| compound | space group | case | method | remark | result |
|---|---|---|---|---|---|
| Ni5Zr | Cmmm | ε = +1.6% along [010], all other strain components zero | DFT-PBEsol | without LO-TO splitting | top optical phonon 256 cm-1 |
| CMoNTi3 | Imm2 | - | rev-vdW-DF2 | doubtful: it includes the strain energy of another functional's geometry | energy of formation -0.90 eV/atom |